According to optB88-vdW//rev-vdW-DF2, NH3 on the (321) surface of molybdenum precovered with 10.8 fluorine atoms per nm² (A = 1.11 nm²) (remark: the same calculation in rev-vdW-DF2 missed its lab check on clean surfaces) has an E_ads (negative if bound) of -0.85 eV and an E_ads − E_ads(clean surface), positive if weaker of 0.34 eV.

At the HSE06 on r2SCAN geometries level, a Ga atom (bonded to 4 O at 1.83 to 1.90 Å) (the highest in coupling of 3 such) in amorphous Ga-Zn mixed oxide with a molar Ga-to-Zn ratio of 2:1 (sample 6, generated by quenching, no defect introduced) (remark: such values missed their lab check; a learned potential made the glass) shows a gallium-71 quadrupolar coupling C_Q of 13.5 MHz.